## tetragonal MoSi2 (110) on top of hexagonal BN (0001)
r2SCAN+rVV10 results
remark: this method failed a lab check: work of separation
work of separation: 0.438 J/m²

## TiS2–1L ZrS3 interface
r2SCAN+rVV10 with HSE06 band edges results
remark: this method failed a lab check: a barrier's change between two contacts, against spectra
electron barrier: 1.15 eV
hole barrier: 0.873 eV